1. trigonal hafnium molybdenum gallium carbide HfMoGaC (P-3m1, no. 164): AM05 mean atomic volume 14.3 A^3/atom
2. rhombohedral silicon arsenide (R-3m, no. 166): rVV10 maximum phonon frequency at Γ (simulation cell) 503.4 1/cm
3. cubic MgHfAu2 intermetallic (Fm-3m, no. 225): RPA@r2SCAN formation energy per atom -0.52 eV atom⁻¹
4. cubic double perovskite barium zinc tungstate, (110)-plane biaxial strain: +1.2%: HSE06 lowest zone-center optical phonon frequency (negative if imaginary) 104.3 1/cm
5. CaWO4 (I41/a), -3% uniaxial strain along [001]: SevenNet-l3i5 (machine-learned potential) strain energy E_s 3.677 meV/atom, applied uniaxial stress (σ > 0 for tension) -2.962 GPa
6. Mg2CdZnTe4 (Cm), -1.5% uniaxial strain along [010]: PBEsol strain energy E_s 0.930 meV/atom, applied uniaxial stress (σ > 0 for tension) -0.622 GPa
7. monoclinic In2 Se1 Te1 (Cm, no. 8), ε_[010] = +3%, uniaxial: HISS+SOC calculated bandgap energy 1.04 eV
8. cubic yttrium zirconium fluoride YZrF6 (Fm-3m, no. 225), lattice parameters set to ScZrF6 values: PBEsol calculated bandgap energy 0.00 eV